Computed values

| compound | symmetry | method | remark | mixing energy relative to LiZrCu$_{4}$ and LiZrAu$_{4}$ in the F-43m structure [meV/atom] |
|---|---|---|---|---|
| LiZrCuAu3 | R3m | r2SCAN | doubtful: the cell and its end members may not have kept one structure | -65.65 |